Calculated properties

## B2 CoFe, (1 1 0)-oriented surface, film 12.1 angstroms in thickness
DFT-PBEsol results
N(E) within ~0.2 eV of EF: 0.695 states/eV per atom
spin polarization around the Fermi energy: -52.10 %
maximum local spin moment: 2.881 μB

## Si3C (space group R3m), (11-20) surface, 8.2 Å film
WC results
N(E) within ~0.2 eV of EF: 0.293 states/eV per atom

## monoclinic FeCo3 (space group P2/m)
DFT-PBEsol results
N(E) within ~0.2 eV of EF: 1.032 states/eV per atom
spin polarization around the Fermi energy: -57.23 %
maximum local spin moment: 2.465 μB

## RuO2 (space group P42/mnm), (100) surface, 4.5 Å film
DFT-PBE results
N(E) within ~0.2 eV of EF: 0.903 states/eV per atom

## monoclinic TiVSe2Te2 (space group Pm), sheet, 2 ML
PBE+D3(BJ) results
N(E) within ~0.2 eV of EF: 0.543 states/eV per atom
spin polarization around the Fermi energy: 41.78 %
maximum local spin moment: 1.254 μB

## MnP-type platinum monogermanide (space group Pnma), (1 0 0)-oriented surface, film 8.7 angstroms in thickness
DFT-PBE results
N(E) within ~0.2 eV of EF: 0.453 states/eV per atom

## orthorhombic IrCuAl2 (space group Cmme), (1 1 0)-oriented surface, film 4.3 angstroms in thickness
DFT-PBE results
N(E) within ~0.2 eV of EF: 0.586 states/eV per atom

## 1T-niobium disulfide
DFT-PBEsol results
N(E) within ~0.2 eV of EF: 0.546 states/eV per atom
⟨vF⟩: 4.842 10⁵ m/s

## orthorhombic IrNiSi2 (space group Pmm2), (1 1 0)-oriented surface, film 6.7 angstroms in thickness
DFT (LDA) results
N(E) within ~0.2 eV of EF: 0.393 states/eV per atom

## rhombohedral BiInAsSb (space group R3m)
DFT-PBE results
N(E) within ~0.2 eV of EF: 0.620 states/eV per atom

## L12 Ni3Fe (space group Pm-3m), (1 1 1)-oriented surface, film 4.0 angstroms in thickness
DFT-PBE results
N(E) within ~0.2 eV of EF: 1.114 states/eV per atom
spin polarization around the Fermi energy: -69.22 %
maximum local spin moment: 2.849 μB

## monoclinic NiPS4 (space group C2/m), sheet, thickness 1 layer
rVV10 results
N(E) within ~0.2 eV of EF: 0.362 states/eV per atom
maximum local spin moment: 0.626 μB

## AuBi2, (111) film, ca. 8 Å thick, outermost bismuth exchanged for silver
DFT-PBE results
N(E) within ~0.2 eV of EF: 0.462 states/eV per atom

## tetragonal CuBiOTe (space group P4/nmm), (1 0 0)-oriented surface, film 4.1 angstroms in thickness
DFT-PBE results
N(E) within ~0.2 eV of EF: 0.140 states/eV per atom

## tetragonal YFe2B2 (space group I4/mmm)
vdW-DF-cx results
N(E) within ~0.2 eV of EF: 0.774 states/eV per atom
spin polarization around the Fermi energy: -43.08 %
maximum local spin moment: 0.601 μB

## rutile tungsten dioxide, (0 0 1)-oriented surface, film 5.3 angstroms in thickness
DFT-PBEsol results
N(E) within ~0.2 eV of EF: 0.187 states/eV per atom

## Ru, (0001) film, about 13 Å thick, with Fe for the outermost Ru
DFT (LDA) results
N(E) within ~0.2 eV of EF: 1.383 states/eV per atom
spin polarization around the Fermi energy: -32.71 %
maximum local spin moment: 2.473 μB

## Pd2GeSi (space group Pmc21)
DFT-PBEsol results
N(E) within ~0.2 eV of EF: 0.282 states/eV per atom

## TaGe2 (space group P6222), (0001) surface, 6.7 Å film
rVV10 results
N(E) within ~0.2 eV of EF: 0.678 states/eV per atom

## ScAgGe (space group P-62m), (10-10) surface, 15.7 Å film
DFT-r2SCAN results
N(E) within ~0.2 eV of EF: 0.334 states/eV per atom

## PtNiTe2 (space group R3m), (11-20) surface, 5.8 Å film
DFT-PBE results
N(E) within ~0.2 eV of EF: 0.670 states/eV per atom

## AuCu, (110) film, ca. 10 Å thick, outermost gold exchanged for zinc
DFT-PBEsol results
remark: doubtful
N(E) within ~0.2 eV of EF: 0.391 states/eV per atom

## cubic ZnPt (space group P2_13), (0 0 1)-oriented surface, film 9.7 angstroms in thickness
DFT-PBE results
N(E) within ~0.2 eV of EF: 0.366 states/eV per atom

## α-molybdenum disilicide (space group I4/mmm)
DFT-PBE results
N(E) within ~0.2 eV of EF: 0.085 states/eV per atom